Calculated properties

| crystal | system | theory | remark | common logarithm of the forward rate coefficient in s⁻¹, with zero-point correction, at 125 °C | common logarithm of the forward rate coefficient in s⁻¹, with zero-point correction, at 400 °C |
|---|---|---|---|---|---|
| a regular Si-Si bond near the interface of SiO2 on Si(001) | 0.2 Å into the amorphous SiO2 from interface 2, total charge +1, reaction: Si-H-Si → Si-Si + H on a nearby anion | HISS + transition-state theory with a kT/h prefactor | one path at one site in one model; not checked against measurements | -8.6 | 0.4 |
| a C dangling bond (backed by three Si) near the interface of SiO2 on the polar faces of 4H-SiC | 0.8 Å into the 4H-SiC from interface 2, the C face, (000-1), of 4H-SiC against SiO2, total charge 0, reaction: among the atoms of C• + HCl, a step that breaks Cl-H and forms Si-Cl and O-H | RPBE + transition-state theory with a kT/h prefactor | one path at one site in one model; a more direct path may be much lower; not checked against measurements | -6.7 | 1.5 |